DFT results

crystal & space group & case & method & result \\
\hline
(0001) LaPt2Zn3 surface & P6/mmm, hexagonal & top layer a half-occupied layer of Zn, then LaPt2 & DFT (r2SCAN) & outward shift δz of outer Zn atoms with respect to mid-slab -0.14 angstrom \\
(100) rock salt lead polonide surface & - & top layer PbPo, then PbPo & r2SCAN+rVV10 & outward shift δz of outer Pb atoms with respect to mid-slab -0.21 angstrom; outward shift δz of outer Po atoms with respect to mid-slab 0.06 angstrom \\
(010) La2Sn5 surface & Cmmm, orthorhombic & top layer Sn, then La & DFT (r2SCAN) & outward shift δz of outer Sn atoms with respect to mid-slab -0.73 angstrom \\
(001) Ti5NbPt2 surface & P-4m2, tetragonal & top layer a half-occupied layer of Ti, then Ti2Pt & DFT (r2SCAN) & outward shift δz of outer Ti atoms with respect to mid-slab -0.08 angstrom \\
(10-10) PrAgPb surface & P63mc, hexagonal & top layer AgPb, then 2 Pr & DFT (r2SCAN) & outward shift δz of outer Ag atoms with respect to mid-slab -0.05 angstrom; outward shift δz of outer Pb atoms with respect to mid-slab 0.07 angstrom \\
Sr2CaMoO6 & P21/c & (010) surface, ending in O over O and Sr & DFT (r2SCAN) & outward shift δz of outer O atoms with respect to mid-slab -0.37 angstrom \\
tetragonal perovskite TiSnO3 & P4mm & (210) surface, ending in half a plane of SnO over TiO2 & DFT (r2SCAN) & outward shift δz of outer Sn atoms with respect to mid-slab -0.15 angstrom; outward shift δz of outer O atoms with respect to mid-slab 0.14 angstrom \\
(110) SrTe3O8 surface & P42/m, tetragonal & top layer a half-occupied layer of Sr, then O & DFT (r2SCAN) & outward shift δz of outer Sr atoms with respect to mid-slab -0.57 angstrom \\
(10-10) BiFeIrO6 surface & P-31c, trigonal & top layer BiO2 (out of BiIrO4), then IrO2 (out of BiIrO4) and 2 O & DFT (r2SCAN) & outward shift δz of outer O atoms with respect to mid-slab -0.27 angstrom; outward shift δz of outer Bi atoms with respect to mid-slab -0.01 angstrom \\
(010) La4N2S3 surface & Pnnm, orthorhombic & top layer S, then La & DFT (r2SCAN) & outward shift δz of outer S atoms with respect to mid-slab -0.12 angstrom \\
(001) Ba2Ca2Bi2O surface & I4/mmm, tetragonal & top layer Ba, then Bi & r2SCAN+rVV10 & outward shift δz of outer Ba atoms with respect to mid-slab -0.07 angstrom \\
(110) Sr3Al2As4 surface & C2/c, monoclinic & top layer Sr, then As & r2SCAN+rVV10 & outward shift δz of outer Sr atoms with respect to mid-slab -0.18 angstrom \\